Computed values

Calculations on Ru2MoCrN4 (P-6m2) with SevenNet-l3i5 (machine-learned potential) yield a volume per atom of 9.7 Å3/atom.
With LDA, we obtain for C20H8N2S4 (P21/c) (at 2 GPa) a computed band gap of 1.88 eV.
With HSE06+D3(BJ), we obtain for W2VS4Te2 (P3m1) a DOS within ~0.2 eV of EF of 0.079 states/eV per atom, a spin polarization near EF of -73.02 % and a maximum site-projected spin moment of 0.954 μ_B.
With HSE06, we obtain for ZrTi2Pt3Si3 (P3m1) ((0001) in-plane biaxial strain of -2%) a computed Eg^dir of 2.260 eV, a mh* (harmonic average over directions) of 0.609 m_0, an energy difference ΔE with respect to the unstrained lattice of 15.43 meV per atom and a mean in-plane stress (negative in compression) of -7.085 GPa.
Calculations on MgSb4Te7 (P-3m1) with PET-OMat-S (machine-learned potential) (remark: doubtful: it includes the strain energy of another functional's geometry) yield a ΔHf of -0.24 eV/atom.
With PET-OMat-S (machine-learned potential), we obtain for NbNi5 (C2/m) a bulk modulus K of 197 GPa.
Calculations on Nb5W2 (R-3m) (keeping the V5W2 lattice) with PBEsol yield a bulk modulus K of 461 GPa.
Calculations on molybdenum disulfide (R-3m) (keeping the NbS2 lattice) with GFN1-xTB (tight binding) yield a DOS within ~0.2 eV of EF of 0.533 states/eV per atom, a ⟨vF⟩ of 3.531 10⁵ m/s, a Hill shear modulus of 34.66 GPa, an E_VRH of 91.10 GPa, an elastic modulus C11 of 114.5 GPa and an elastic modulus C12 of 35.55 GPa. In the lab, unstrained MoS2 (phase not stated) shows a Young's modulus of 270 GPa (ultrathin 2D layer).
Calculations on LuCuAl4Ge2 (R-3m) with PET-OMat-S (machine-learned potential) yield a lowest optical phonon frequency at Γ (imaginary shown as negative) of 61.60 cm⁻¹.
Calculations on TaNbNi (Fmmm) with r2SCAN yield a volume per atom of 15.5 Å3/atom.
With PBEsol+DMFT, we obtain for Mn3Fe3PtCo (P4mm) a maximum long-time d-shell magnetic moment in the paramagnetic phase of 1.280 μ_B, a largest instantaneous d-shell magnetic moment of 2.297 μ_B and a quasiparticle mass enhancement of 2.514.
With r2SCAN, we obtain for Rh6SnPb (C2/m) (C2/m order) a density of 12.67 g cm⁻³, a mean nearest-neighbour (NN) spacing of 2.740 Å, a unit cell dimension a of 12.72 Å, a b-axis lattice constant of 7.626 Å, a lattice parameter c of 8.057 Å and a lattice parameter β (conventional cell) of 108.4 °.